DFT results

Ag₂CuInS₄ (100) surface (No. 82), 11.2 Å slab
functional: HSEsol
remark: doubtful: it includes the strain energy of another functional's geometry
surface energy per unit area: 0.17 J/m^2

Sn₂HgBi₂ (001) surface (No. 2), 5.7 Å slab
functional: HSE06
remark: doubtful: it includes the strain energy of another functional's geometry
surface energy per unit area: 0.54 J/m^2

marrite (AgPbAsS₃), (001) face, 10.8 Å slab
functional: PBEsol
surface energy per unit area: 0.26 J/m^2

ZrOsAs (10-10) surface (No. 189), 11.3 Å slab
functional: HSE06
remark: doubtful: it includes the strain energy of another functional's geometry
surface energy per unit area: 2.28 J/m^2

Ta₂Cr (001) surface (No. 139), 19.3 Å slab
functional: HISS
remark: doubtful: it includes the strain energy of another functional's geometry
surface energy per unit area: 2.50 J/m^2

UCuSb₂ (100) surface (No. 129), 12.9 Å slab
functional: PBEsol
surface energy per unit area: 1.13 J/m^2

Pb2O3 (R-3), (11-20) surface, 5.8 Å film
functional: LDA
remark: doubtful: it includes the strain energy of another functional's geometry
surface energy per unit area: 0.78 J/m^2

Ir2AuZn3 (P4/mmm), (101) surface, 11.6 Å film
functional: r2SCAN
surface energy per unit area: 1.91 J/m^2

Y₂PtSi (010) surface (No. 38), 7.9 Å slab
functional: PET-OMAD-S (machine-learned potential)
surface energy per unit area: 1.28 J/m^2

SrGeF6 (Fm-3m), (110) surface, 5.9 Å film
functional: HSE06
surface energy per unit area: 0.49 J/m^2

Ba₂CaAu (11-20) surface (No. 160), 8.9 Å slab
functional: r²SCAN+SOC
remark: doubtful: it includes the strain energy of another functional's geometry
surface energy per unit area: 0.40 J/m^2

CoNi₄Cu₃ (11-20) surface (No. 156), 3.7 Å slab
functional: r2SCAN
remark: doubtful: it includes the strain energy of another functional's geometry
surface energy per unit area: 2.16 J/m^2

Hf₄C₃ (10-11) surface (No. 166), 8.5 Å slab
functional: MACE-MPA-0 (machine-learned potential)
surface energy per unit area: 2.93 J/m^2

CoNi₂InSb (11-20) surface (No. 187), 8.2 Å slab
functional: PBEsol
surface energy per unit area: 1.35 J/m^2

FePt5Zn4 (P4/mmm), (110) surface, 7.9 Å film
functional: MACE-MPA-0 (machine-learned potential)
surface energy per unit area: 1.55 J/m^2

Cs₂Tl₃Cl₅ (100) surface (No. 12), 20.0 Å slab
functional: LDA
remark: doubtful: it includes the strain energy of another functional's geometry
surface energy per unit area: 0.25 J/m^2

Li₄CuNBr₂ (100) surface (No. 71), 3.6 Å slab
functional: r²SCAN+D4
surface energy per unit area: 0.71 J/m^2

Zr5Ti4Ir4 (I4/m), (110) surface, 7.5 Å film
functional: PET-OMat-S (machine-learned potential)
surface energy per unit area: 1.95 J/m^2

CdZnSe2 (R3m), (11-20) surface, 4.1 Å film
functional: PBEsol
surface energy per unit area: 0.28 J/m^2

Ti₃Sb (101) surface (No. 140), 7.0 Å slab
functional: r²SCAN+SOC
remark: doubtful: it includes the strain energy of another functional's geometry
surface energy per unit area: 1.60 J/m^2

Au3SbBi2 (Cmcm), (100) surface, 13.6 Å film
functional: PBEsol
surface energy per unit area: 0.62 J/m^2

PdSnS (001) surface (No. 198), 9.2 Å slab
functional: r2SCAN
surface energy per unit area: 0.70 J/m^2

Ti2FeIr (Fm-3m), (110) surface, 4.3 Å film
functional: r2SCAN
remark: doubtful
surface energy per unit area: 2.24 J/m^2

MgNiSn₂ (100) surface (No. 65), 6.9 Å slab
functional: GAM
remark: doubtful: it includes the strain energy of another functional's geometry
surface energy per unit area: 0.58 J/m^2

NaBeP (11-20) surface (No. 194), 5.5 Å slab
functional: PBEsol
surface energy per unit area: 1.07 J/m^2

ordered In₀.₈Ga₀.₂As (100) surface (No. 82), 14.2 Å slab
functional: r2SCAN
surface energy per unit area: 0.89 J/m^2

NiAu2Sn4 (C2/m), (001) surface, 11.5 Å film
functional: PBEsol
surface energy per unit area: 0.97 J/m^2

TiNi₂ (10-10) surface (No. 194), 12.2 Å slab
functional: HSE06
remark: doubtful: it includes the strain energy of another functional's geometry
surface energy per unit area: 2.27 J/m^2

TaPt₂ (001) surface (No. 62), 8.5 Å slab
functional: r²SCAN+D3(BJ)
surface energy per unit area: 2.74 J/m^2

MgYNiCu (110) surface (No. 216), 11.4 Å slab
functional: r²SCAN+rVV10
surface energy per unit area: 1.31 J/m^2

RaAgPoF (100) surface (No. 129), 9.4 Å slab
functional: PET-MAD-S 1.6 (machine-learned potential)
surface energy per unit area: 0.47 J/m^2

TiSiNbGe₃ (100) surface (No. 5), 4.3 Å slab
functional: mBEEF
remark: doubtful: it includes the strain energy of another functional's geometry
surface energy per unit area: 1.24 J/m^2